First-principles data

yttrium niobate (YNbO4) (space group P2/c, no. 13), neutral yttrium-on-niobium antisite defect, 24-atom host supercell, chemical potentials taken from the elemental phases by SevenNet-l3i5 (machine-learned potential) => defect formation energy 3.2 eV
(010)-oriented GaIn3N4 surface (space group Cm, no. 8), d_slab = 8.6 Å by DFT (PBEsol) => γ_surf 1.4 J m⁻²